Calculated properties

Q: What does PBE0-D3(BJ)/SMD//B3LYP-D4 with no outer waters give for the aqueous conversion of [Sn(SO4)2]²⁻ (distorted pyramidal, with the ion at the apex, singlet, ligand bound by 4 sulfuryl O) to [Sn(SO4)2(H2O)]²⁻ (seesaw, singlet, ligand bound by 3 sulfuryl O) (balanced by liquid water; ligand, in any protonation state: sulfate) (remark: not checked against measurements)?
A: The standard free energy change ΔG° at 25 °C is 1.0 kJ/mol.

Task: estimate the PBE0-D3(BJ)/SMD//B3LYP-D4 with no outer waters result for the aqueous conversion of [HfF4(H2O)4] (dodecahedral, singlet) to [HfF4(H2O)2] (octahedral, singlet) (balanced by liquid water) (remark: not checked against measurements).
Answer: standard free energy change ΔG° at 25 °C -40.1 kJ/mol

Q: What does ωB97M-V/SMD//B3LYP-D4 with 12 explicit outer waters and a learned potential's vibrations give for the aqueous conversion of [Cu(NH2OH)3(H2O)3]²⁺ (octahedral, doublet, ligand bound by 1 O on N and 2 amine N, protonated at O on N ×2 and amine N) to [Cu(NH2OH)3(H2O)2]²⁺ (square pyramidal, doublet, ligand bound by 1 O on N and 2 amine N, protonated at O on N ×2 and amine N) (balanced by liquid water; ligand, in any protonation state: hydroxylamine) (remark: not checked against measurements; unsure by about 10 kJ/mol)?
A: The standard free energy change ΔG° at 25 °C is 3.0 kJ/mol.

Q: What does ωB97M-V/SMD//B3LYP-D4 with no outer waters give for the aqueous conversion of [WO2(C3H2O4)2]²⁻ (distorted octahedral, singlet, ligand bound by 4 carboxyl O) to [WO2(C3H2O4)(C3H3O4)(OH)]²⁻ (octahedral, singlet, ligand bound by 3 carboxyl O, protonated at carboxyl O) (balanced by liquid water; ligand, in any protonation state: malonate) (remark: not checked against measurements)?
A: The standard free energy change ΔG° at 25 °C is 18.4 kJ/mol.

Q: What does LC-ωPBE-D3(BJ)/SMD//B3LYP-D4 with no outer waters give for the aqueous conversion of [WOCl(OH)4]²⁻ (octahedral, doublet) to [WO2Cl(OH)2]²⁻ (trigonal bipyramidal, doublet) (balanced by liquid water) (remark: not checked against measurements)?
A: The standard free energy change ΔG° at 25 °C is 16.8 kJ/mol.

Q: What does ωB97M-V/SMD//B3LYP-D4 with no outer waters give for the aqueous conversion of [Ba(C5H7O2)(H2O)7]⁺ (distorted capped square antiprismatic, singlet, ligand bound by 2 carbonyl O) to [Ba(C5H7O2)(H2O)6]⁺ (dodecahedral, singlet, ligand bound by 2 carbonyl O) (balanced by liquid water; ligand, in any protonation state: acetylacetonate) (remark: not checked against measurements)?
A: The standard free energy change ΔG° at 25 °C is -6.3 kJ/mol.

Q: What does LC-ωPBE-D3(BJ)/SMD//B3LYP-D4 with no outer waters give for the aqueous conversion of [MoO(C3H2O4)(OH)(H2O)2] (distorted octahedral, doublet, ligand bound by 2 carboxyl O) to [MoO(C3H2O4)(OH)(H2O)] (trigonal bipyramidal, doublet, ligand bound by 2 carboxyl O) (balanced by liquid water; ligand, in any protonation state: malonate) (remark: not checked against measurements)?
A: The standard free energy change ΔG° at 25 °C is 4.5 kJ/mol.

Q: What does PBE0-D3(BJ)/SMD//B3LYP-D4 with no outer waters give for the aqueous conversion of [Ru(C2H8N2)3]³⁺ (octahedral, doublet, ligand bound by 6 amine N) to [Ru(C2H8N2)2(C2H9N2)(OH)]³⁺ (octahedral, doublet, ligand bound by 5 amine N, protonated at amine N) (balanced by liquid water; ligand, in any protonation state: ethylenediamine) (remark: not checked against measurements)?
A: The standard free energy change ΔG° at 25 °C is 28.8 kJ/mol.

Task: estimate the LC-ωPBE-D3(BJ)/SMD//B3LYP-D4 with no outer waters result for the aqueous conversion of [Ce(C3H6NO2)(H2O)6]²⁺ (distorted dodecahedral, doublet, ligand bound by 2 carboxyl O) to [Ce(C3H6NO2)(H2O)6]²⁺ (capped trigonal prismatic, doublet, ligand bound by 1 carboxyl O) (ligand, in any protonation state: β-alaninate) (remark: not checked against measurements).
Answer: standard free energy change ΔG° at 25 °C 5.1 kJ/mol

Task: estimate the r2SCAN-D4/SMD//B3LYP-D4 with no outer waters result for the aqueous conversion of [Hf(C9H6NO)(OH)3(H2O)] (distorted octahedral, singlet, ligand bound by 1 phenolic O and 1 ring N) to [Hf(C9H6NO)(OH)3(H2O)2] (octahedral, singlet, ligand bound by 1 phenolic O) (balanced by liquid water; ligand, in any protonation state: 8-hydroxyquinolinate) (remark: not checked against measurements).
Answer: standard free energy change ΔG° at 25 °C 14.2 kJ/mol

Q: What does PBE0-D3(BJ)/SMD//B3LYP-D4 with no outer waters give for the aqueous conversion of [In(C2HO4)(H2O)5]²⁺ (octahedral, singlet, ligand bound by 1 carboxyl O, protonated at carboxyl O) to [In(C2HO4)(H2O)4]²⁺ (octahedral, singlet, ligand bound by 2 carboxyl O, protonated at carboxyl O) (balanced by liquid water; ligand, in any protonation state: oxalate) (remark: not checked against measurements)?
A: The standard free energy change ΔG° at 25 °C is 2.0 kJ/mol.

Task: estimate the r2SCAN-D4/SMD//B3LYP-D4 with no outer waters result for the aqueous conversion of [Ni(H2O2)(O2)(H2O)4]⁺ (octahedral, quartet, ligand bound by 1 O and 1 OH, protonated at O and coordinated O) to [Ni(H2O2)(O2)(H2O)3]⁺ (square pyramidal, doublet, ligand bound by 1 O and 1 OH, protonated at O and coordinated O) (balanced by liquid water; ligand, in any protonation state: peroxide) (remark: not checked against measurements; a ligand is largely a radical, so the oxidation state is only formal).
Answer: standard free energy change ΔG° at 25 °C 60.6 kJ/mol